Er6Ag2In intermetallic (space group Immm); DFT-r2SCAN; shear modulus of elasticity: 21 GPa; modulus of elasticity: 56 GPa
ZrMnSi2 (zirconium manganese silicide) (space group Immm); DFT-r2SCAN; shear modulus of elasticity: 111 GPa; modulus of elasticity: 261 GPa
HfMoC2 (hafnium molybdenum carbide) (space group R-3m); DFT-r2SCAN; shear modulus of elasticity: 211 GPa; modulus of elasticity: 512 GPa
antiperovskite La3InN (space group Pm-3m); r2SCAN+rVV10; shear modulus of elasticity: 47 GPa; modulus of elasticity: 115 GPa
Ag12Zn12In11IrSe36 (space group P1); r2SCAN+rVV10; shear modulus of elasticity: 16 GPa; modulus of elasticity: 44 GPa
YPdPb intermetallic (space group F-43m); DFT-r2SCAN; shear modulus of elasticity: 24 GPa; modulus of elasticity: 66 GPa
NbCoB2 (niobium cobalt boride) (space group Pnma); DFT-r2SCAN; shear modulus of elasticity: 184 GPa; modulus of elasticity: 452 GPa
AgC6F5 (space group Cmcm); r2SCAN+rVV10; shear modulus of elasticity: 8 GPa; modulus of elasticity: 22 GPa
K2AgAs (potassium silver arsenide) (space group Cmcm); r2SCAN+rVV10; shear modulus of elasticity: 13 GPa; modulus of elasticity: 33 GPa
NiHfF6 (nickel hafnium fluoride) (space group R-3); r2SCAN+U; shear modulus of elasticity: 27 GPa; modulus of elasticity: 50 GPa
Li8In3 intermetallic (space group R-3m); DFT-r2SCAN; shear modulus of elasticity: 17 GPa; modulus of elasticity: 41 GPa
ScCuSn intermetallic (space group P63mc); r2SCAN+rVV10; shear modulus of elasticity: 64 GPa; modulus of elasticity: 157 GPa